Crystal & Space group & Case & Functional & Remark & Result \\
\hline
TaSiP & P4/nmm, #129 & (100) surface, 10.2 Å slab & DFT (LDA) & doubtful: it includes the strain energy of another functional's geometry & E_surf 2.28 J/m^2 \\
Hf2TiN2 & C2/m, #12 & - & DFT-PBEsol & - & lowest zone-center optical phonon frequency (negative if imaginary) 123.2 cm⁻¹ \\
BaTl2Cr2O8 & R-3m, #166 & neutral O monovacancy (2-fold site), calculated in a cell of 26 atoms & hybrid DFT (HSE06) & - & theoretical E_LUMO − E_HOMO 2.438 eV; total spin magnetic moment of the cell 2 Bohr magnetons; largest atomic spin magnetic moment 1.903 Bohr magnetons \\
Cd4ZnSeTe4 & Cm, #8 & neutral Cd monovacancy (site 3 of 4), calculated in a cell of 30 atoms & DFT-PBEsol & doubtful & total spin magnetic moment of the cell 0.437 Bohr magnetons; largest atomic spin magnetic moment 0.043 Bohr magnetons \\
CrZn4 & - & film with its surfaces parallel to the (110) planes, around 13 Å thick, {210} surface in the parent cubic setting, substitutional Ag on the outermost Zn sites & hybrid DFT (HSE06) & - & magnetic moment 0.82 μ_B/atom \\
Mg2RhAu & P4/mmm, #123 & neutral Mg-on-Rh antisite defect, 32 atoms per supercell, pure elements as reference & AM05 & doubtful: it includes the strain energy of another functional's geometry & formation energy 0.97 eV \\
ScIn4N5 & Cm & (010) surface, 5.3 Å film & DFT-PBEsol & - & CBM depth below vacuum 4.18 eV \\
PbCuF4 & C2/m, #12 & - & BEEF-vdW & - & largest atomic spin magnetic moment 0.684 Bohr magnetons \\
Au2Cu3InSn6 & P-3m1, #164 & neutral Cu monovacancy (next to 2 Au and 6 Sn), calculated in a cell of 36 atoms & DFT (r2SCAN) & - & average outward displacement of the defect's nearest neighbors -0.078 angstrom; maximum atomic displacement in the host lattice 0.080 angstrom \\
Tc2P3 & - & film with its surfaces parallel to the (100) planes, thickness ~10 Å, As replacing the outermost P atoms & optB86b-vdW & - & average DOS within approximately ±0.2 eV of the Fermi level 0.623 states/eV per atom \\
Sr2Al3 & Cmcm, #63 & - & BLYP & - & average DOS within approximately ±0.4 eV of the Fermi level 0.654 states/eV per atom \\
Hf3Zr2CN4 & I4/mmm & Ta substituting for Zr, 1 in 10 & DFT-PBEsol & doubtful & average DOS within approximately ±0.4 eV of the Fermi level 0.266 states/eV per atom \\
CaMgSn6 & P4/mmm & neutral Sn vacancy (next to 2 Ca, 2 Mg and 8 Sn), 32-atom cell, from the pure elements & PET-OMAD-S (machine-learned potential) & - & formation energy 0.64 eV \\
Ag4AlGa3Te8 & P1 & - & hybrid DFT (HSE06) & - & enthalpy of formation -0.37 eV per atom \\
MgCd2Zn4S7 & Cm, #8 & neutral S monovacancy (site 1 of 7), 28 atoms per supercell, pure elements as reference & DFT-PBEsol & - & formation energy 3.86 eV \\
ordered Mg0.5Zn0.5F & R-3m, #166 & - & hybrid DFT (HSE06) & - & average DOS within approximately ±0.4 eV of the Fermi level 0.117 states/eV per atom \\